First-principles data

## clean, distorted cubic TaN(100) surface, surface Ta atom (bonded to 5 N, and to Cl of the adsorbate; 0.6 Å below the adsorbate-free surface's top heavy atom) beside reacted Cl2 (split into 2 × Cl (on Ta)), coverage 0.65 × 10¹⁴ cm⁻²
RPBE ΔSCF on r²SCAN+rVV10 geometries results
remark: its lab check passed, but had no case like this; the thin slab distorts; the surface is metastable, as it has a lower form; the slab is probably too thin, so it may be 0.4 eV off; other products may be lower
E_B(Ta 4f7/2) − E_B(substrate Ta 4f7/2): -0.27 eV

## OH-terminated amorphous Al2O3 (7.2 OH nm⁻²), Ta atom (in C10H31N5Ta; bonded to 5 N, and to O of the surface) of reacted Ta(NMe2)5 (turned into C10H31N5Ta (with H from the slab, on O)), coverage 0.45 × 10¹⁴ cm⁻²
PBEsol ΔSCF on r²SCAN+rVV10 geometries results
remark: not checked against measurements; one small patch, and a learned potential made the glass; the surface is metastable, as it has a lower form; other products may be lower; less sure for a transition metal in a compound
core-level Ta 4f7/2 binding-energy shift (relative to Ta bonded to 5 N in gaseous Ta(NMe2)5): 0.38 eV

## Rh(111) (clean surface), Ta atom (bonded to 5 F, and to Rh of the surface) of intact adsorbed TaF5, coverage 1.01 × 10¹⁴ cm⁻²
PBEsol ΔSCF on r²SCAN+rVV10 geometries results
remark: not checked against measurements; less sure for a transition metal in a compound
Ta 4f7/2 CLS relative to Ta coordinated to 5 F in an isolated TaF5 molecule, with the pre-adsorption surface work function added: -4.44 eV

## OH-terminated amorphous InGaZnO4 (6.9 OH nm⁻²), Ta atom (in C10H31N5Ta; bonded to 5 N, and to O of the surface) of reacted Ta(NMe2)5 (turned into C10H31N5Ta (with H from the slab, on Ga and O)), coverage 0.86 × 10¹⁴ cm⁻²
r²SCAN ΔSCF on r²SCAN+rVV10 geometries results
remark: not checked against measurements; one small patch, and a learned potential made the glass; the surface is metastable, as it has a lower form; other products may be lower; less sure for a transition metal in a compound
core-level Ta 4f7/2 binding-energy shift (relative to Ta bonded to 5 N in gaseous Ta(NMe2)5): 0.66 eV
initial-state part of the Ta 4f7/2 shift (relative to Ta bonded to 5 N in gaseous Ta(NMe2)5): 1.55 eV
final-state (screening) part of the Ta 4f7/2 shift (relative to Ta bonded to 5 N in gaseous Ta(NMe2)5): -0.89 eV